According to r2SCAN, Al3Pt3Pd2 [No. 71] has a width of hyperbolic range of 0.00 eV and a mean interband ε2 from 800 to 2500 nm of 35. At the r2SCAN level, Sn2AuCuY2 [No. 6] shows a nearest neighbours (Cu–Sn) of 2.75 Å, a nearest neighbours (Y–Cu) of 2.80 Å and a nearest neighbours (Au–Sn) of 2.85 Å. According to r2SCAN, zirconium cobalt [No. 62] has an electrons per atom (filled shells, Zr 4d) of 3.2, a band centre from the Fermi level (filled shells, Zr 4d) of -2.20 eV, an electrons per atom (filled shells, Co 3d) of 7.9 and a band centre from the Fermi level (filled shells, Co 3d) of -1.88 eV. At the r²SCAN+U level, WCrBiO6 [No. 102] shows an electrons per atom (filled shells, W 5d) of 3.0, a band centre from the valence band top (filled shells, W 5d) of -5.09 eV, an electrons per atom (filled shells, O 2p) of 4.9 and a band centre from the valence band top (filled shells, O 2p) of -3.60 eV.